Simulation summary

| formula | space group | system | functional | result |
|---|---|---|---|---|
| Ir2Ti2Gd | No. 139 | - | r2SCAN | N(E) within ~0.4 eV of E_F 0.784 states/eV per atom; spin polarisation of the electronic states near the Fermi level 2.41 %; maximum site-projected spin moment 7.316 Bohr magnetons |
| PdAu4 | Immm | - | r2SCAN+rVV10 | N(E) within ~0.4 eV of E_F 0.329 states/eV per atom |
| Rh2MnYLa | No. 59 | 2/2 superlattice | r2SCAN | N(E) within ~0.4 eV of E_F 0.669 states/eV per atom; spin polarisation of the electronic states near the Fermi level -19.75 %; maximum site-projected spin moment 4.050 Bohr magnetons |
| PtPdSi | No. 186 | - | LDA | N(E) within ~0.4 eV of E_F 0.300 states/eV per atom |